Calculated properties

* LiNbO3-type LiReO3, (10-11) surface: r2SCAN+rVV10 surface energy 1.43 J/m²
* Pa15ZrN16 (space group Im-3m, No. 229): r²SCAN volume 14.9 Å³ per atom